Computed values

- Li2Zn2AsP (Cm): HSE cell volume per atom 16.0 Å3/atom
- ZrPtPd2 (P4/mmm): HSEsol+SOC (remark: without LO-TO splitting) maximum zone-center phonon frequency (no LO-TO splitting) 204 cm-1
- Al2Ga2N3As (Cm): LDA cell volume per atom 13.1 Å3/atom
- Mg2SiO4 (P-3m1), biaxially strained by +1.5% in the (0001) plane: rigid-ion Morse (force field) strain energy Es 2.968 meV/atom, mean in-plane stress (negative in compression) 2.843 GPa
- Nb3Hg (Pm-3n): vdW-DF2 (remark: without LO-TO splitting) maximum zone-center phonon frequency (no LO-TO splitting) 199 cm-1
- SrCaAu2Ga2 (P-3m1): SevenNet-0 (machine-learned potential) cell volume per atom 23.9 Å3/atom
- MnFe2Pt (R-3m): HISS (remark: not the ground state) density of states within about 0.2 eV of the Fermi energy 0.273 states/eV per atom, spin polarization around the Fermi energy -11.60 %, highest spin magnetic moment among all atomic sites 4.247 μ_B
- NaPd3B (P6/mmm): HSE computed Eg 0.00 eV
- CdGa4P4Se (R3m): r²SCAN+D3(BJ) cell volume per atom 21.4 Å3/atom
- Pt5SnP (P4/mmm): r²SCAN formation energy from the elements -0.42 eV/atom
- CsSbO2 (C2/c): HSE average nearest-neighbor distance around Cs (CN = 6) 3.262 Å
- MgHfN2 (R-3m), under uniaxial strain of -1% in the [0001] direction: GGA-PBEsol cell volume per atom 11.1 Å3/atom
- Mg2ZrIn (P4/mmm): r²SCAN 300 K lattice-scattering resistivity in the basal plane 16.66 micro-ohm cm, phonon-limited resistivity along the c axis at 300 K 18.05 micro-ohm cm, total EPC strength λ 0.195, mean free path of electrons at 300 K 12.14 nm
- Y2C3N6 (C2/m): PET-MAD-S 1.6 (machine-learned potential) formation energy from the elements -1.00 eV/atom
- CsCl-type VRu, biaxially strained by -3% in the (111) plane: GGA-PBEsol lowest zone-centre optic mode frequency (negative when imaginary) 94.45 cm-1
- Al3PAs2 (P63mc), -3% uniaxial strain along [1-100], other dimensions held: r²SCAN strain energy Es 9.533 meV/atom, stress along the uniaxial loading direction (positive for tension) -4.671 GPa
- TaTiSi2As2 (P4mm): GGA-PBEsol electrical resistivity at 300 K 22.3 micro-ohm cm
- CrB-type CaSi: PET-OMAD-S (machine-learned potential) shear modulus (VRH average) 41.01 GPa, E_VRH 98.13 GPa, νH 0.197, speed of sound (longitudinal, polycrystalline) 6.644 km s⁻¹, polycrystalline shear wave velocity 4.083 km s⁻¹, Debye temperature from elastic constants 471.7 K
- RbK4AuP2 (R-3m): vdW-DF-cx (remark: doubtful) mh* (harmonic average over directions) 1.604 m_0
- Pb4SSe2Te (Cmmm): r²SCAN (remark: without LO-TO splitting) maximum zone-center phonon frequency (no LO-TO splitting) 166 cm-1
- In3AlPSb3 (P3m1): GGA-PBEsol (remark: without LO-TO splitting) maximum zone-center phonon frequency (no LO-TO splitting) 311 cm-1
- GdPt5Al2 (I4/mmm): r²SCAN lowest zone-centre optic mode frequency (negative when imaginary) 71.99 cm-1
- ScPdAg (I4mm): r²SCAN in-plane ρλ product 13.24 10⁻¹⁶ Ω m², ρλ figure of merit for c-axis transport 10.41 10⁻¹⁶ Ω m²
- Si3MoRu2 (P4/mmm): SevenNet-0 (machine-learned potential) cell volume per atom 13.0 Å3/atom